hexagonal ScRuSi by r2SCAN meta-GGA → one-dimensional rms displacement of Sc atoms at 0 K 0.042 angstrom, one-dimensional rms displacement of Ru atoms at 0 K 0.032 angstrom, one-dimensional rms displacement of Si atoms at 0 K 0.046 angstrom
SrTa$_2$O$_6$ (space group P4/mmm, no. 123) by r2SCAN meta-GGA → one-dimensional rms displacement of Sr atoms at 0 K 0.039 angstrom, one-dimensional rms displacement of Ta atoms at 0 K 0.027 angstrom, one-dimensional rms displacement of O atoms at 0 K 0.060 angstrom
Mn (space group I$\bar{4}$3m, no. 217) by r2SCAN meta-GGA → one-dimensional rms displacement of Mn atoms at 0 K 0.046 angstrom
Ga$_2$SeS$_2$ (space group Imm2, no. 44) by r2SCAN meta-GGA → one-dimensional rms displacement of Ga atoms at 0 K 0.044 angstrom, one-dimensional rms displacement of Se atoms at 0 K 0.046 angstrom, one-dimensional rms displacement of S atoms at 0 K 0.051 angstrom